{"compound": "orthorhombic Al3GaP2Sb2", "space_group": "Amm2, No. 38", "method": "r²SCAN", "V/N [Å3/atom]": 24.6}
{"compound": "C10H4Br2N4S4", "space_group": "P21/c", "method": "HISS", "calculated band gap E_g [eV]": 2.05}